IrSnTe4 (C2/m) (+1.5% uniaxial strain along [001]) was studied in mBEEF, where its electronic DOS in a window of about ±0.2 eV centered on the Fermi energy equals 0.450 states/eV per atom. Fe<sub>2</sub>AlSi (P4/mmm, tetragonal) (-1.2% biaxial strain in the (100) plane) was studied in MS-B86bl, where its electronic DOS in a window of about ±0.2 eV centered on the Fermi energy equals 0.796 states/eV per atom, its average v<sub>F</sub> equals 2.843 10⁵ m/s, its energy relative to the unstrained structure equals 3.773 meV atom⁻¹ and its average of the two in-plane principal stresses (tension taken as positive) equals -5.176 GPa. Within HSE06 hybrid DFT, AuSnSb<sub>2</sub> (Cmmm, orthorhombic) (at 0.5 GPa) (remark: doubtful) is found to have an electronic DOS in a window of about ±0.2 eV centered on the Fermi energy of 0.410 states/eV per atom. PdGaO<sub>2</sub> (P6<sub>3</sub>/mmc, hexagonal) was studied in DFT (PBEsol), where its electronic DOS in a window of about ±0.2 eV centered on the Fermi energy equals 0.121 states/eV per atom, its G<sub>H</sub> equals 76.84 GPa, its Hill-averaged Young's modulus equals 202.8 GPa, its elastic modulus C<sub>11</sub> equals 276.3 GPa, its elastic modulus C<sub>12</sub> equals 110.6 GPa and its elastic modulus C<sub>13</sub> equals 103.3 GPa. Within BEEF-vdW, LaAgIn3 (I4mm) is found to have an electronic DOS in a window of about ±0.2 eV centered on the Fermi energy of 0.347 states/eV per atom. Within BEEF-vdW, Ag2ZnGa (Cmmm) is found to have an electronic DOS in a window of about ±0.2 eV centered on the Fermi energy of 0.309 states/eV per atom, an average v<sub>F</sub> of 9.535 10⁵ m/s, a G<sub>H</sub> of 9.98 GPa, a Hill-averaged Young's modulus of 28.43 GPa, a Poisson's ratio from the Hill-averaged bulk and shear moduli of 0.424 and a longitudinal sound velocity v<sub>l</sub> (polycrystalline) of 3.026 km/s. Within HSE06 hybrid DFT, CaAg<sub>3</sub>Ga<sub>2</sub> (P6/mmm, hexagonal) is found to have an electronic DOS in a window of about ±0.2 eV centered on the Fermi energy of 0.334 states/eV per atom. Nb<sub>5</sub>TaIr<sub>2</sub> (P-4m2, tetragonal) was studied in HSE06 hybrid DFT, where its electronic DOS in a window of about ±0.2 eV centered on the Fermi energy equals 0.370 states/eV per atom. Within WC, Ta<sub>4</sub>CoSi (I422, tetragonal) is found to have an electronic DOS in a window of about ±0.2 eV centered on the Fermi energy of 0.896 states/eV per atom. MgRu<sub>2</sub>B<sub>2</sub> (P4/mbm, tetragonal) was studied in HSE06 hybrid DFT, where its electronic DOS in a window of about ±0.2 eV centered on the Fermi energy equals 0.202 states/eV per atom. Within MS1, GaAs (gallium arsenide) (P6<sub>3</sub>/mmc, hexagonal) is found to have an electronic DOS in a window of about ±0.2 eV centered on the Fermi energy of 0.411 states/eV per atom. Within HSE06 hybrid DFT, La<sub>2</sub>Cu<sub>2</sub>Sn (Immm, orthorhombic) is found to have an electronic DOS in a window of about ±0.2 eV centered on the Fermi energy of 0.603 states/eV per atom. BaCa<sub>2</sub>LaCu (P4/mmm, tetragonal) was studied in r2SCAN meta-GGA, where its electronic DOS in a window of about ±0.2 eV centered on the Fermi energy equals 1.093 states/eV per atom, its direction-averaged Drude plasma frequency equals 2.360 eV, its ab-plane unscreened plasma frequency equals 2.090 eV, its unscreened plasma frequency along c equals 2.822 eV, its ⟨ρλ⟩ (orientational average) equals 25.47 10⁻¹⁶ Ω m² and its basal-plane resistivity scaling figure of merit (ρ<sub>0λ</sub>) equals 31.86 10⁻¹⁶ Ω m². NbNiGe (P4/nmm, tetragonal) (on the lattice of ZrNiGe) was studied in DFT-LDA, where its electronic DOS in a window of about ±0.2 eV centered on the Fermi energy equals 0.862 states/eV per atom. Within DFT-LDA, V<sub>2</sub>O (P-3m1, trigonal) is found to have an electronic DOS in a window of about ±0.2 eV centered on the Fermi energy of 0.662 states/eV per atom and an average v<sub>F</sub> of 2.568 10⁵ m/s. Within rev-vdW-DF2, V3Mo2Rh (P4/mmm) is found to have an electronic DOS in a window of about ±0.2 eV centered on the Fermi energy of 0.859 states/eV per atom.